hydroxylated α-Al2O3(0001), with 15.3 bridging OH per nm², reaction O-H* + SiMe2(NMe2)2 → O-SiMe2(NMe2)* + HNMe2 (first ligand exchange), 1.37 nm² cell by r²SCAN+rVV10 (remark: not checked against measurements) => adsorption energy before reaction, E(adsorbed) − E(separated) -0.83 eV, reaction energy after desorption of the gaseous product, relative to the separated reactants -0.94 eV, reaction energy excluding product desorption (separated reactants to adsorbed products) -1.43 eV, desorption energy of the gaseous product 0.48 eV
wurtzite AlN co-doped with Mg (8.33% of cation sites) and Si (8.33% of cation sites), (0001) film, ε_xx = ε_yy = -2%, single SQS cell (Al40Mg4Si4N48) by DFT (r2SCAN) (remark: not checked against measurements) => κ_⊥ (static, perpendicular to c, fixed strain) 7.64, κ_33 (static, fixed strain) 9.02
C (Fd-3m), interstitial Li atom (Li_i) by DFT (r2SCAN) (remark: this charge state isn't settled) => lithium Bader net charge at a total defect charge of -1 0.80 e
NH3 on NH2-functionalized α-cristobalite SiO2(101) (4.9 NH2 per nm²), associative (non-dissociative) adsorption at 0.61 nm⁻² by r²SCAN+rVV10 (remark: the surface is metastable, as it has a lower form) => net charge of the adsorbed species by Bader partitioning 0.01 e, vacuum level shift upon adsorption 0.09 eV
gaseous InMe2(CH2Ph)⁻, doublet, anion of: (benzyl)dimethylindium by ωB97X-D3(BJ) => minimum center–ligand bond length r(In–C) 2.218 Å, center-to-ligand d_max(In–C) 2.279 Å, smallest angle between two In–C bonds at the same In atom 106 deg, θ_max(C–In–C) 111 deg
PF3 adsorbed on Ru/Si-terminated CsCl-type RuSi(110) by rev-vdW-DF2 => change in zero-point energy upon adsorption 0.05 eV, net charge of the adsorbed species by Bader analysis -0.03 e, change in work function due to adsorption of one adsorbate per 0.97 nm² 0.11 eV, highest-frequency harmonic mode of the adsorbate 821 cm^-1
Si–N bond scission in aqueous Si(NH2)3-NHCH3, a molecular model of SiCN, by H2O with the aid of H3PO4, associative attack at 1 molar etchant, with 3 more water molecules included explicitly by r²SCAN-D4/SMD//B3LYP-D4 (remark: this method missed its lab check) => ΔG of the reactant complex vs. separated reactants (25 °C) -36.0 kJ/mol, activation free energy from the separated reactants to the first transition state (Si–O bond formation) at 25 °C -9.5 kJ/mol, relative free energy ΔG of the adduct IM1 at 25 °C (separated reactants taken as zero) -43.2 kJ/mol, free energy of the second transition state (2 hydrogen transfers) with respect to the isolated reactants at 25 °C -43.2 kJ/mol, G_rel of intermediate 2 (adduct, 25 °C, reference: reactants at infinite separation) -96.0 kJ/mol, ΔG(separated reactants → Si-N cleavage TS3) at 25 °C -51.4 kJ/mol
AlMe3 adsorbed on AlN(10-10), with one OH on each top Al and one H on each top N, associative (non-dissociative) adsorption at 1.08 nm⁻² by r²SCAN+rVV10 (remark: the surface is metastable, as it has a lower form) => deformation energy of the surface 0.35 eV, deformation energy of the adsorbate 0.38 eV, interaction energy between the deformed adsorbate and the deformed surface -2.19 eV, non-local dispersion part of the adsorption energy -0.34 eV
gaseous HfCl2Br2⁻, doublet, anion of: dibromodichlorohafnium by ωB97X-D3(BJ) => Hf(center)–Cl(ligand) distance 2.408 Å, Hf(center)–Br(ligand) distance 2.563 Å, angle between two Hf–Br bonds 139 deg, θ(Br–Hf–Cl) 97 deg, angle between two Hf–Cl bonds 139 deg
Ru (P63/mmc), unsupported 0.94-nm-thick nanosheet with (10-10) faces, made, conduction along [1-210] at 300 K, 8 layers of atoms, each face ending in Ru and cut 0.78 Å above the layer beneath by RPBE on rescaled r²SCAN geometries (remark: not checked against measurements; functionals differ widely on its moments) => ballistic-limit G/W (chemical potential shift Δμ = -0.2 eV) 15.5 G₀/nm, ballistic-limit G/W (chemical potential shift Δμ = -0.1 eV) 15.4 G₀/nm, ballistic-limit G/W (chemical potential shift Δμ = +0.1 eV) 18.6 G₀/nm, ballistic-limit G/W (chemical potential shift Δμ = +0.2 eV) 19.9 G₀/nm
zincblende SiGe (F-43m), substitutional Cd on the Si site (Cd_Si), ordered alloy, total magnetic moment 1 μB for q = -1 and 0 μB for q = -2 by DD-r²SCAN (remark: such values missed their lab check) => reorganization energy in charge state -1, from the optimized geometry of charge state -2 0.08 eV, mean number of phonons emitted (Huang–Rhys factor) on relaxing in charge state -1 from the charge -2 geometry 4.3, ħΩ (charge -1, -1/-2 configuration coordinate) 18 meV, reorganization energy in charge state -2, from the optimized geometry of charge state -1 0.13 eV, mean number of phonons emitted (Huang–Rhys factor) on relaxing in charge state -2 from the charge -1 geometry 6.4, ħΩ (charge -2, -1/-2 configuration coordinate) 21 meV
the gas-phase reaction Ni(mmp)2 → Ni(mmp) + mmp, mmp: 1-methoxy-2-methyl-2-propoxo by PBE0-D3(BJ) (remark: not checked against measurements) => bond dissociation enthalpy (BDE) at 298 K 403.8 kJ/mol, entropy of reaction at 298 K and 1 bar 214 J/(mol K)
SiBCN glass (H atomic fraction 8%, model stoichiometry Si28B24N54C8H10), reaction Si-N + NH3 → Si-NH2 + H-N of one molecule with one Si-N bond, at one representative 1.74 Å Si–N bond, attacked Si coordinated by 4 N, leaving N by 1 B and 2 Si at 116° and 121° to that bond by rev-vdW-DF2 on r²SCAN+rVV10 geometries (remark: not checked against measurements; the glass is a bond-switching model; other bonds change too; this glass's gap and easiest reactions may be those of defects) => initial-state energy (molecule next to the bond) referenced to the free gas and the bare glass 0.43 eV
gaseous TaF(OH)⁺, triplet, cation of: fluoro(hydroxo)tantalum by ωB97X-D3(BJ) => zero-point energy E_ZP 0.408 eV
amorphous indium gallium zinc oxide with an atomic ratio of In:Ga:Zn = 10:1:1, In atom (with a share of the trapped electrons; neighbours O at 2.11, 2.15, 2.16 and 2.16 Å; nearest metal In at 3.05 Å; 1.97 Å from the defect) at an O vacancy (charge 0; the missing O was bonded to 4 In; nearest metals In at 2.0 Å, In at 2.0 Å, In at 2.5 Å, In at 3.0 Å and Zn at 3.4 Å) by LAK on r²SCAN geometries (remark: such values missed their lab check, which had only other elements; a learned potential made the glass; it may ionize in a larger cell) => ¹¹⁵In C_Q -173 MHz, η_Q 0.71
amorphous InGaZnO4, Zn atom (bonded to 4 O; 2.61 Å from the defect) at interstitial H (charge -1; as a hydroxyl; nearest metals Zn at 2.4 Å, Zn at 2.5 Å, Zn at 2.6 Å, In at 2.6 Å and Ga at 2.8 Å) by DFT (r2SCAN) (remark: not checked against measurements; a learned potential made the glass; it may ionize in a larger cell; metals trap two of the electrons, and in HSE06 such forms are almost never as stable as charge +1; without the cell's charged background, about 0.2 eV higher per unit of positive charge; with the core hole its sign may differ) => initial-state ΔBE(Zn 1s) vs. the Zn mean in the defect-free film -0.10 eV, defect-induced initial-state shift in the Zn 1s binding energy of the same atom 0.15 eV
180° ferroelectric domain wall lying in the (10-10) plane of wurtzite LiI, zigzag 180° wall with IDB* atomic structure, -3% biaxial strain ⊥ P_s by DFT-PBEsol (remark: not checked against measurements) => σ_DW 30.2 mJ/m², ΔE‡ for a one-step displacement of the whole domain wall, per wall area 79.4 mJ/m², difference in polarization between the domains on either side of the wall 49.8 μC cm⁻²
gas-phase dissociative electron attachment e⁻ + ZnEt(OtBu) → ZnEt⁻ + OtBu by r²SCAN-D4//ωB97X-D3(BJ) (remark: not checked against measurements) => thermochemical reaction threshold ΔE(0 K) 2.94 eV
gas-phase dissociative electron attachment e⁻ + Zr(MeCp)Me → Zr(MeCp)⁻ + CH3 by PBE0-D3(BJ)//ωB97X-D3(BJ) (remark: not checked against measurements) => thermochemical reaction threshold ΔE(0 K) 2.34 eV
a shorted capacitor of polar (Pca21) Hf0.5Zr0.5O2 (001) between Mo(110) electrodes, 8 cation planes thick, ordered alloy, bcc Mo strained to fit the film, abrupt single-domain model, polarization counted from cubic fluorite, with 1/2 O removed and 1/2 F added for each outermost cation at its top interface by LDA on r²SCAN+rVV10 geometries (remark: not checked against measurements) => difference in average electron barrier height of the two interfaces (polarization up minus down) 0.08 eV, energy difference between the two polarisation directions (upward minus downward) -0.15 J/m^2
V5Si3 (I4/mcm), r2SCAN structure by PBEsol + Boltzmann transport with a constant relaxation time (remark: the same calculation in r2SCAN missed its lab check on Hall coefficients for a constant mean free path; the mean Hall coefficient's sign depends on the scattering that is assumed) => ordinary low-field Hall coefficient R_H for B ∥ a at 295 K (negative for electrons) -1.03 ×10⁻¹⁰ m³/C, normal Hall coefficient at 295 K in a weak magnetic field parallel to c (negative for n-type conduction) -2.52 ×10⁻¹⁰ m³/C, 295 K ordinary Hall coeff. (low field, avg. over directions, − for electrons, + for holes) -1.53 ×10⁻¹⁰ m³/C
an extra Ga atom in amorphous SiO2, charge +1, mean over cells by PBEsol on r²SCAN geometries (remark: the same calculation in r2SCAN missed its lab check; a learned potential made the glass) => diffusion barrier for 10 Å of travel starting at the global-minimum site 0.52 eV
amorphous In-Ga-Zn oxide (In:Ga:Zn = 1:3:6), O atom (neighbours Zn at 2.01 Å (which has 3 O), In at 2.07 Å (5 O), In at 2.08 Å (5 O); 3.13 Å from the defect) at an O vacancy holding one H (charge -1; as H on metal; the missing O was bonded to 1 Ga and 3 Zn; nearest metals Ga at 1.7 Å, Zn at 2.0 Å, Zn at 2.7 Å, Zn at 3.1 Å and Zn at 3.2 Å) by LAK on r²SCAN geometries (remark: such values missed their lab check; a learned potential made the glass; it may ionize in a larger cell; metals trap two of the electrons, and in HSE06 such forms are almost never as stable as charge +1) => ¹⁷O quadrupolar coupling constant C_Q 4.86 MHz, η_Q 0.57
clean alpha-phase MoO3(010) substrate after H2O adsorption, associative (non-dissociative) adsorption at 0.77 nm⁻² by r²SCAN+rVV10 => deformation energy of the surface 0.05 eV, deformation energy of the adsorbate 0.01 eV, interaction energy between the deformed adsorbate and the deformed surface -0.43 eV, non-local dispersion part of the adsorption energy -0.13 eV, change in zero-point energy upon adsorption 0.06 eV, largest harmonic wavenumber of the adsorbed species 3882 cm^-1